Task: estimate the a mean-field microkinetic model on r2SCAN+rVV10//rev-vdW-DF2 (worse than guessing on published processes) result for RhAl growth by thermal ALD (Rh(CH₂CHCH₂)(CO)₂ → Al(CH₃CH(CH₂)CH₃)3) on RhAl(110) with Al/Rh termination (doses: 10 Pa for 2 s then 100 Pa for 10 s, with 5 s purges) (remark: this model missed its lab check; the model has no sink for the precursor's carbon, so any that stays limits growth; no growth of RhAl, with solid C favoured; that may be false, as this functional puts deposition too far uphill).
Answer: net growth per cycle of aluminum at a deposition temperature of 200 °C 0.10 atoms/nm² and net growth per cycle of rhodium at a deposition temperature of 200 °C 0.10 atoms/nm²

Q: What does a mean-field microkinetic model on rev-vdW-DF2 (worse than guessing on published processes) give for Al₃Sc thermal ALD with alternating ScI₃ and Al(C₂H₅)₃ pulses, ScI₃ first, on Al₃Sc(111) with mixed Al–Sc termination (doses: 10 Pa for 2 s then 100 Pa for 10 s, with 5 s purges) (remark: this model missed its lab check; no growth of Al3Sc, with solid C favoured; that may be false, as this functional puts deposition too far uphill; growth may be false, as a reactant would probably just condense)?
A: The net growth per cycle of aluminum at a deposition temperature of 200 °C is 0.00 atoms/nm², the net growth per cycle of scandium at a deposition temperature of 200 °C is 0.00 atoms/nm², the net growth per cycle of aluminum at a deposition temperature of 300 °C is 0.13 atoms/nm² and the net growth per cycle of scandium at a deposition temperature of 300 °C is 0.00 atoms/nm².